Computed values

With r2SCAN+rVV10 with HSE06 band edges, we obtain for cubic CaF2 (111) deposited on cubic GaAs (111)A, coincidence cell 3 a valence band offset Ev(CaF2) − Ev(GaAs) of -5.90 eV and a conduction band offset Ec(CaF2) − Ec(GaAs) of 2.29 eV.
With r2SCAN+rVV10 with HSE06 band edges, we obtain for P21/c Ba3As14(010) on F-43m GaAs(110) a valence band offset Ev(Ba3As14) − Ev(GaAs) of -0.946 eV and a conduction band offset Ec(Ba3As14) − Ec(GaAs) of -0.493 eV.
With r2SCAN+rVV10 with HSE06 band edges, we obtain for hexagonal BaNiO3 (10-10) deposited on tetragonal KAgO (101) a valence band offset Ev(BaNiO3) − Ev(KAgO) of -1.09 eV and a conduction band offset Ec(BaNiO3) − Ec(KAgO) of -0.851 eV.
With r2SCAN+rVV10 with HSE06 band edges, we obtain for cubic Ar (111) deposited on hexagonal InGaO3 (0001) a valence band offset Ev(Ar) − Ev(InGaO3) of -3.11 eV and a conduction band offset Ec(Ar) − Ec(InGaO3) of 4.00 eV.